## D022-TiGa3 [I4/mmm]
PBEsol results
room-temperature resistivity: 12 micro-ohm cm

## N1 Sc3 Tl1 [Pm-3m, no. 221]
isotropic Eliashberg theory in PBEsol results
T<sub>c</sub> (isotropic Migdal–Eliashberg): 0.0 K